At the r2SCAN+rVV10 level, the reaction O-Si(OEt)3* + N2H4 → O-Si(OEt)2(NHNH2)* + EtOH (co-reactant's ligand exchange; following O-H* + Si(OEt)4 → O-Si(OEt)3* + EtOH; the grafted Si is bonded to one O of the surface) on α-cristobalite SiO2(101) with a single-silanol density of 4.9 nm⁻² (simulation cell of area 1.63 nm²) shows a saddle-point distance R(Si···N) of the bond formed in the reaction of 1.85 Å, a H-O distance at the transition state (a bond that the reaction forms, shorter of two) of 1.04 Å, a H-O distance at the transition state (a bond that the reaction forms, longer of two) of 1.33 Å, a TS bond length of the scissile N-H bond of 1.19 Å, a TS bond length of the scissile O-H bond of 1.48 Å and a TS bond length of the scissile Si-O bond of 2.12 Å.